Computed values

binary-encounter-Bethe (BEB) theory on G0W0 levels//ωB97X-D3(BJ) gives gaseous n-C3F7OCH3 (name: heptafluoropropyl methyl ether) (remark: not checked against measurements) a total electron-impact ionization cross section Q_ion(15 eV) of 0.227 Å², a total electron-impact ionization cross section Q_ion(20 eV) of 2.07 Å², a total electron-impact ionization cross section Q_ion(30 eV) of 7.05 Å², a total electron-impact ionization cross section Q_ion(50 eV) of 12.9 Å², a total electron-impact ionization cross section Q_ion(70 eV) of 15.4 Å² and a total electron-impact ionization cross section Q_ion(100 eV) of 16.5 Å².

binary-encounter-Bethe (BEB) theory on G0W0 levels//ωB97X-D3(BJ) predicts that gaseous IrF6 (name: iridium hexafluoride) (remark: not checked against measurements) has a total electron-impact ionization cross section Q_ion(15 eV) of 0.0522 Å², a total electron-impact ionization cross section Q_ion(20 eV) of 1.36 Å², a total electron-impact ionization cross section Q_ion(30 eV) of 4.91 Å², a total electron-impact ionization cross section Q_ion(50 eV) of 8.85 Å², a total electron-impact ionization cross section Q_ion(70 eV) of 10.6 Å² and a total electron-impact ionization cross section Q_ion(100 eV) of 11.5 Å².

binary-encounter-Bethe (BEB) theory on G0W0 levels//ωB97X-D3(BJ) predicts that gaseous GeF(OH)3 (name: fluorotrihydroxygermane) (remark: not checked against measurements) has a total electron-impact ionization cross section Q_ion(15 eV) of 0.409 Å², a total electron-impact ionization cross section Q_ion(20 eV) of 2.08 Å², a total electron-impact ionization cross section Q_ion(30 eV) of 5.09 Å², a total electron-impact ionization cross section Q_ion(50 eV) of 8.15 Å², a total electron-impact ionization cross section Q_ion(70 eV) of 9.25 Å² and a total electron-impact ionization cross section Q_ion(100 eV) of 9.57 Å².

binary-encounter-Bethe (BEB) theory on G0W0 levels//ωB97X-D3(BJ) gives gaseous CH3CF3 (name: 1,1,1-trifluoroethane) (remark: not checked against measurements) a total electron-impact ionization cross section Q_ion(15 eV) of 0.0307 Å², a total electron-impact ionization cross section Q_ion(20 eV) of 1.02 Å², a total electron-impact ionization cross section Q_ion(30 eV) of 3.43 Å², a total electron-impact ionization cross section Q_ion(50 eV) of 6.11 Å², a total electron-impact ionization cross section Q_ion(70 eV) of 7.21 Å² and a total electron-impact ionization cross section Q_ion(100 eV) of 7.68 Å².